First-principles data

With LDA, we obtain for SnHf2SiO8 (C2/m, monoclinic) a computed Eg^dir of 2.062 eV.

With PET-OMAD-S (machine-learned potential), we obtain for MgCu2Te2 (R-3m, rhombohedral) a lowest ω_opt(Γ) (< 0 if imaginary) of 36.01 cm^-1.

Calculations on Ti3Mn2Fe (P4/mmm, tetragonal) (+3% (001) biaxial strain, out-of-plane dimension fixed) with PBEsol yield a lowest ω_opt(Γ) (< 0 if imaginary) of 99.82 cm^-1.

Calculations on VPt (Pm-3m, cubic) (in the VRu lattice) with PBEsol+DMFT yield a maximum dynamically screened moment of a d shell in the paramagnetic state of 1.107 Bohr magnetons, a maximum equal-time d-shell moment of 2.159 Bohr magnetons and a quasiparticle mass renormalisation of 1.880.

Calculations on MnWV4 (I-4m2, tetragonal) with SCAN yield a magnetization M of 0.29 μB per atom.

With SG4, we obtain for FrCdCl3 (Pm-3m) a c44 of 13.99 GPa, a ν (Hill average) of 0.294, a longitudinal wave speed cL in a polycrystal of 3.296 km s⁻¹, a vt (polycrystal) of 1.782 km s⁻¹ and a θD from elastic constants of 193.0 K.

With r2SCAN, we obtain for CsTbS2 (P6_3/mmc, hexagonal) a lowest ω_opt(Γ) (< 0 if imaginary) of 36.02 cm^-1.

Calculations on NaAlAsH (P63mc) (-1% uniaxial strain along [11-20]) with PBEsol yield a static dielectric constant ε0 of 11.0.

With HISS, we obtain for Al2C (P6_3/mmc, hexagonal) a volume per atom of 12.9 Å3/atom.

Calculations on MgBe2Zn2Te5 (R3m) with PBEsol+D3(BJ) yield a volume per atom of 25.6 Å3/atom.

Calculations on GeBi4Te7 (P-3m1, trigonal) (ε_biax = -2% in the (0001) plane) with LDA yield a computed E_gap of 0.64 eV. In the lab, unstrained GeBi4Te7 (P-3m1) shows a band gap of 0.21 eV (electrical resistivity).

Calculations on ScRh2NiB (P4/mmm, tetragonal) with HSE06 yield a lowest ω_opt(Γ) (< 0 if imaginary) of 124.6 cm^-1.